RuRhAl$_2$ intermetallic in P4/mmm, no. 123, under 12 GPa by DFT-PBE => D(E) averaged from about 0.2 eV below to about 0.2 eV above E$_F$ 0.373 states/eV per atom, average Fermi velocity 5.896 10⁵ m/s
Ag$_4$Cu$_3$Al intermetallic in Pmm2, no. 25 by DFT-PBEsol => D(E) averaged from about 0.2 eV below to about 0.2 eV above E$_F$ 0.291 states/eV per atom
silver zinc lead sulfide (Ag$_2$ZnPbS$_4$) in I$\bar{4}$2m, no. 121, biaxial ε$_∥$ = +1.2%, (100) plane by DFT-PBE (remark: doubtful) => D(E) averaged from about 0.2 eV below to about 0.2 eV above E$_F$ 0.250 states/eV per atom
cobalt nickel silicide (CoNi$_3$Si$_4$) in Pm, no. 6 by DFT-PBEsol => D(E) averaged from about 0.2 eV below to about 0.2 eV above E$_F$ 0.261 states/eV per atom
vanadium chromium hydride (VCrH) in Cm, no. 8 by DFT (LDA) => D(E) averaged from about 0.2 eV below to about 0.2 eV above E$_F$ 0.624 states/eV per atom, average Fermi velocity 2.792 10⁵ m/s
HfZr2Ti2N5 in R-3m, -2% uniaxial strain along [0001] by DFT-PBEsol => D(E) averaged from about 0.2 eV below to about 0.2 eV above E$_F$ 0.349 states/eV per atom, total energy per atom referenced to zero strain 4.847 meV atom⁻¹, uniaxial stress (tension positive) -6.875 GPa
CrB-type calcium monosilicide, [010] axis strained by -3%, remaining dimensions unchanged by DFT-r2SCAN => D(E) averaged from about 0.2 eV below to about 0.2 eV above E$_F$ 0.346 states/eV per atom, average Fermi velocity 3.778 10⁵ m/s
TiV2Si6 in C222 by AM05 => D(E) averaged from about 0.2 eV below to about 0.2 eV above E$_F$ 0.333 states/eV per atom
breithauptite (nickel antimonide) in P6$_3$/mmc, no. 194, biaxially strained by +2% in the (0001) plane, cell otherwise fixed by DFT-PBEsol => D(E) averaged from about 0.2 eV below to about 0.2 eV above E$_F$ 0.573 states/eV per atom, average Fermi velocity 5.661 10⁵ m/s, total energy per atom referenced to zero strain 11.50 meV atom⁻¹, ⟨σ$_∥$⟩ (tension positive) 5.282 GPa
ruthenium mercury carbide (Ru$_3$HgC) in Pm$\bar{3}$m, no. 221, -2% uniaxial strain parallel to [110] by rev-vdW-DF2 => D(E) averaged from about 0.2 eV below to about 0.2 eV above E$_F$ 1.341 states/eV per atom
NbRu in P4/mmm, +1% uniaxial strain along [110] by DFT-PBE => D(E) averaged from about 0.2 eV below to about 0.2 eV above E$_F$ 1.166 states/eV per atom, average Fermi velocity 4.616 10⁵ m/s, total energy per atom referenced to zero strain 0.742 meV atom⁻¹, uniaxial stress (tension positive) 1.552 GPa
VSiCSn in P3m1, no. 156 by DFT-PBEsol => D(E) averaged from about 0.2 eV below to about 0.2 eV above E$_F$ 0.540 states/eV per atom, average Fermi velocity 2.461 10⁵ m/s, spin polarisation in the vicinity of the Fermi level 48.44 %, maximum atom-resolved spin moment 2.212 Bohr magnetons
TiB (titanium monoboride) in Pnma, no. 62, strained +6.75% in shear between [001] and [010] by DFT-PBEsol => D(E) averaged from about 0.2 eV below to about 0.2 eV above E$_F$ 0.522 states/eV per atom, total energy per atom referenced to zero strain 30.26 meV atom⁻¹, shear stress τ 13.72 GPa
In$_2$CTe in R3m, no. 160, biaxial ε$_∥$ = -1%, (0001) plane by PBEsol+D3(BJ) => D(E) averaged from about 0.2 eV below to about 0.2 eV above E$_F$ 0.022 states/eV per atom
Ag$_2$In intermetallic in P6$_3$/mmc, no. 194 by DFT-PBE => D(E) averaged from about 0.2 eV below to about 0.2 eV above E$_F$ 0.261 states/eV per atom
ordered NbAs$_{0.5}$P$_{0.5}$ in Imm2, no. 44, biaxial ε$_∥$ = -2.25%, (001) plane by DFT (LDA) => D(E) averaged from about 0.2 eV below to about 0.2 eV above E$_F$ 0.192 states/eV per atom, total energy per atom referenced to zero strain 19.40 meV atom⁻¹, ⟨σ$_∥$⟩ (tension positive) -8.458 GPa